r2SCAN run on potassium metaniobate (space group Pm-3m), +0.5% uniaxial strain parallel to [001] (remark: doubtful: two programs disagree under PBEsol) finished: 193 nm extinction coefficient = 0.323
r2SCAN run on HfSi2O6 (space group C222), at 20 GPa finished: density ρ = 5.896 g/cm^3, mean nearest-neighbor separation = 1.641 angstrom, shortest O nearest-neighbour distance = 1.594 angstrom, longest O bond length in the first coordination shell = 1.610 angstrom, change in cell volume = -38.43 %